formula & space group & case & method & remark & result \\
\hline
hexagonal gallium nitride & - & fluorine substitutional on nitrogen neighboring an arsenic substitutional on nitrogen, minimum-energy configuration at every charge state & r2SCAN meta-GGA & not checked against measurements & lowest of the three principal elastic dipole components, charge +2, Fermi level pinned to the VBM (positive = lattice dilation) 22.6 eV; intermediate principal value of the elastic dipole tensor (positive = expansive) for charge state +2, Fermi level at the VBM 31.0 eV; highest elastic dipole principal value for the defect with charge +2, Fermi level at the top of the valence band (expansion positive) 33.7 eV \\
dissociation step *RhCl(CO)2 → *RhCl(CO) + *CO on the (211) facet of Rh & - & - & harmonic transition-state theory on rev-vdW-DF2 & this method missed its lab check on barriers; it probably has a faster way to split & log10 of the forward rate coefficient in s⁻¹ at 200 °C 12.2; log10 of the forward rate coefficient in s⁻¹ at 300 °C 12.3; log10 of the forward rate coefficient in s⁻¹ at 400 °C 12.3; base-10 logarithm of the per-site reverse rate constant in s⁻¹ at 300 °C and unit coverages 8.3; reactive sticking coefficient at 300 °C (log10) 0.0 \\
HfRuSi & Ima2, #46 & r2SCAN-relaxed structure, c < a < b & r2SCAN + spin-orbit coupling & - & Sharvin conductance per unit area through the (001) plane 0.145 ×10¹⁵ S/m²; Sharvin conductance per unit area through the (100) plane 0.389 ×10¹⁵ S/m²; Sharvin conductance per unit area through the (010) plane 0.116 ×10¹⁵ S/m²; Sharvin conductance per unit area through the (110) plane 0.343 ×10¹⁵ S/m²; Sharvin conductance per unit area through the (101) plane 0.292 ×10¹⁵ S/m²; Sharvin conductance per unit area through the (011) plane 0.147 ×10¹⁵ S/m² \\
isolated Au adatom at the A step of stepped Cu(111) (square microfacet) & - & - & transition-state theory on RPBE with r2SCAN+rVV10's prefactor & the same calculation in r2SCAN+rVV10 missed its lab check on barriers; only a scale, as the barrier is under 3 kT & rate constant k(25 °C) per path for terrace hops 9.4e+10 s⁻¹; rate constant k(100 °C) per path for terrace hops 1.6e+11 s⁻¹; rate constant k(250 °C) per path for terrace hops 2.8e+11 s⁻¹; rate constant k(400 °C) per path for terrace hops 3.8e+11 s⁻¹ \\
the Ni adatom on Ni-terminated δ-Ni2Si(100) & - & ideal cut, lowest-energy termination & r2SCAN meta-GGA & not checked against measurements & effective formation energy, measured from the perfectly stoichiometric bulk crystal at 300 °C 0.39 eV \\
clean TiN(100) surface & - & ordered monolayer of the phosphonic acid C12H27O3P (R-PO(OH)2 → RPO3* + H2, R = dodecyl), coverage 4.48 molecules nm⁻², 2 per surface cell & optB88-vdW on rev-vdW-DF2 geometries & not checked against measurements & grafting energy per molecule from the vapour onto the ungrafted surface (favourable when negative) -4.14 eV \\
a-SiO2 functionalized with OH at 4.1 groups/nm² & - & C atom (in a molecule with no bond to the surface; bonded to 2 H, C and Si) of intact adsorbed Si(nPr)Cl3, coverage 0.69 × 10¹⁴ cm⁻² & HSE06 ΔSCF on r2SCAN+rVV10 geometries & not checked against measurements; one small patch, and a learned potential made the glass; the surface is metastable, as it has a lower form & core-level C 1s binding-energy shift (relative to C bonded to 2 H, C and Si in gaseous Si(nPr)Cl3) -0.79 eV \\
the gas-phase dissociative electron attachment e⁻ + GaCl3(SMe2) → GaCl2(SMe2) + Cl⁻ & - & - & ωB97M-V//ωB97X-D3(BJ) & not checked against measurements & thermochemical onset at 0 K 0.81 eV \\
β-Ga2O3 (C2/m) with 4.17% Zr occupancy of the Ga sublattice (N_Zr = 1.6×10²¹ cm⁻³) & - & dopants: neutral and periodic, site neighbors: 6 O, lattice: undoped r2SCAN, site symmetry: m, SOC: off & LAK on r2SCAN geometries & not checked against measurements & impurity scattering potential for electrons (rms matrix element times cell volume) at q = 0.67 Å⁻¹ and 1.21 eV from the conduction band edge 4 eV Å³ \\
PdAl(201) surface & P213, #198 & outer planes as cut: Pd/Pd/Pd/Al at depths of 0.0/0.4/0.6/0.8 Å & r2SCAN+rVV10//rev-vdW-DF2 & not checked against measurements & workfunction 4.30 eV \\
V_O+2H complex in a-InZnO (In:Zn = 1:1) & - & mean of the values at the individual sites & HSE06 (relaxed in HSE06) & a learned potential made the glass; not checked against measurements; a larger cell would probably lower r2SCAN's barrier at most sites & smallest single-jump barrier from two H on metal atoms to molecular H2 in the 0 charge state 1.24 eV; smallest single-jump barrier from two H on metal atoms to one on a metal and one in an OH group in the 0 charge state 1.04 eV \\
amorphous In-Ga oxide (In:Ga = 2:1) & - & O atom (bonded to 2 In and 1 Ga; 3.17 Å from the defect) at an O vacancy holding one H (charge +1; as H on metal; the missing O was bonded to 2 In and 1 Ga; nearest metals Ga at 1.9 Å, In at 2.0 Å, In at 2.1 Å, Ga at 3.4 Å and In at 3.6 Å) & LAK on r2SCAN geometries & such values missed their lab check; a learned potential made the glass & ¹⁷O quadrupolar coupling constant C_Q 3.77 MHz \\